Calculated properties

bare Ru(0001), surface Ru atom (bonded to 9 Ru, and to N of the adsorbate; 0.1 Å above the adsorbate-free surface's top heavy atom) beside intact adsorbed NMe3, coverage 0.99 per nm² | PBEsol ΔSCF on r2SCAN+rVV10 geometries (remark: its lab check passed, but had no case like this) | Fermi-referenced Ru 3d5/2 XPS binding energy calibrated to a single measured peak 279.83 eV | ΔBE(Ru 3d5/2) vs. the substrate peak -0.17 eV
pristine RuAl (110) facet, surface Ru atom (bonded to 6 Al and 4 Ru, and to S of the adsorbate; 0.2 Å above the adsorbate-free surface's top heavy atom) beside reacted SF6 (split into F3S (on Ru), 2 × F (on Al and Ru) and F (on Al)), surface concentration Γ = 1.00 nm⁻² | PBEsol ΔSCF on r2SCAN+rVV10 geometries (remark: its lab check passed, but had no case like this; its calibration, in a metal, may not carry over; other products may be lower) | Fermi-referenced Ru 3d5/2 XPS binding energy calibrated to a single measured peak 279.43 eV
pristine AlN (10$\bar{1}$0) facet, Ru atom (bonded to 5 C, and to 2 N and 2 Al of the surface) of intact adsorbed RuCp2, surface concentration Γ = 1.08 nm⁻² | PBEsol ΔSCF on r2SCAN+rVV10 geometries (remark: its lab check passed, but had no case like this; partly dissociated, with a bond stretched by over 18%; its calibration, in a metal, may not carry over; less sure for a transition metal in a compound) | Ru 3d5/2 core-level binding energy (CLBE, from the surface's pre-adsorption vacuum level, aligned to one measured peak) 285.96 eV
pristine iridium (111) substrate, Ru atom (in C10H8Ru; bonded to 10 C, and to 2 Ir of the surface) of reacted RuCp2 (split into C10H8Ru (on Ir) and 2 × H (on Ir)), surface concentration Γ = 0.98 nm⁻² | RPBE ΔSCF on r2SCAN+rVV10 geometries (remark: its lab check passed, but had no case like this; its calibration, in a metal, may not carry over; other products may be lower; less sure for a transition metal in a compound) | Fermi-referenced Ru 3d5/2 XPS binding energy calibrated to a single measured peak 280.68 eV